Simulation summary

compound & case & functional & remark & binding energy (positive if bound) relative to 3 separate atoms of interstitial H 4.9 Å into the 4H-SiC (Fermi level at the VBM of 4H-SiC) [eV] & binding energy (positive if bound) relative to 3 separate atoms of interstitial H 4.9 Å into the 4H-SiC (Fermi level at mid-gap of 4H-SiC) [eV] & binding energy (positive if bound) relative to 3 separate atoms of interstitial H 4.9 Å into the 4H-SiC (Fermi level at the CBM of 4H-SiC) [eV] \\
\hline
C vacancy with added 3 H near the interface of nitrided SiO2 on the polar faces of 4H-SiC & Si-face 4H-SiC(0001)/nitrided SiO$_{2}$ interface 1, 3.8 Å on the 4H-SiC side & HSE06 & one site in one model; not checked against measurements & 1.21 & 7.14 & 2.75 \\